Simulation summary

Calculations on a pair made of a substitutional Li impurity at the Al site and a H interstitial defect in aluminum nitride (charge +1, spin 1, about Cs symmetry, nucleus: N with 3 Al at 1.90 to 1.94 Å and 1 Li at 2.03 Å, with the most spin, mean of 2 alike) with r2SCAN on HSE06 geometries (remark: the ground state is unsure; in a test radical the isotropic part was over 25% off the all-electron value) yield a ¹⁴N isotropic hyperfine coupling constant of 19.6 MHz and a ¹⁴N anisotropic hyperfine constant b (A∥ = a + 2b) of 16.5 MHz.